Computed values

cubic perovskite SrSnO3 was studied in DFT (r2SCAN), where its energy relative to the I4/mcm structure equals 26.74 meV/atom.
Within LDA (VWN), cubic TlSe (space group Pm-3m) (remark: doubtful: it includes the strain energy of another functional's geometry) is found to have an energy relative to the I4/mcm structure of 136.9 meV/atom.